Formula  Space group  Functional  Result
Sc2CoAs  Amm2, No. 38  r²SCAN  volume 17.7 Å³/atom
Ba3Mn2NbO9  C2/m, No. 12  r2SCAN+U  electrons per atom (filled shells, Ba 5p) 5.9; band centre from the valence band top (filled shells, Ba 5p) -10.64 eV; electrons per atom (filled shells, Mn 3d) 4.9; band centre from the valence band top (filled shells, Mn 3d) -4.10 eV; electrons per atom (filled shells, Nb 4d) 2.6; band centre from the valence band top (filled shells, Nb 4d) -4.20 eV
K2Pd(CO3)2  C2/m  r²SCAN  volume 14.1 Å³/atom
Ba8NiAu2  C2/m, No. 12  r2SCAN+rVV10  field gradient Vzz (Ni) 2.08 ×10²¹ V/m²; field gradient's asymmetry (Ni) 0.42; quadrupole coupling size (Ni) 8.13 MHz; highest NQR line (Ni) 4.18 MHz
Li2ZnGe  F-43m, No. 216  r²SCAN  bulk over shear modulus 1.15; longitudinal sound speed 5.22 km/s; transverse sound speed 3.31 km/s; mean sound speed 3.65 km/s; Debye temperature 448 K; minimum lattice thermal conductivity 1.1 W/(m K)
PdPtAgSb  F-43m  r²SCAN  plasma frequency 6.04 eV; rms Fermi velocity 8.36 ×10⁵ m/s; resistivity times mean free path 11.3 ×10⁻¹⁶ Ω m²
La2Pd3AuSb4  P-4m2  r²SCAN  nearest neighbours (Pd–Sb) 2.60 Å; nearest neighbours (Au–Sb) 2.74 Å; nearest neighbours (La–Pd) 3.49 Å
IrBrCl2  Cm  r2SCAN+rVV10  energy above hull 13 meV/atom; cohesive energy 3.55 eV/atom; density 5.97 g/cm³; formation energy with spin-orbit coupling -0.635 eV/atom